First-principles data

trigonal Hf<sub>3</sub>TaAl<sub>2</sub>C<sub>2</sub> (space group #156), neutral C<sub>i</sub> defect, 32-atom cell, from the pure elements by SCAN (remark: doubtful: it includes the strain energy of another functional's geometry) => defect formation energy 0.87 eV
tetragonal Ir<sub>2</sub>RhNiAl<sub>4</sub> (space group #99), neutral Ir<sub>Ni</sub> defect, 32-atom cell, from the pure elements by TM (remark: doubtful: it includes the strain energy of another functional's geometry) => defect formation energy -0.54 eV
CaRh2 (space group Fd-3m), neutral Ca vacancy, 24-atom cell, Ca-rich by PBEsol => defect formation energy 3.73 eV
Lu2TiO5 (space group C2/c), neutral O vacancy (site 2 of 3), 32-atom cell, from the pure elements by r²SCAN => defect formation energy 6.62 eV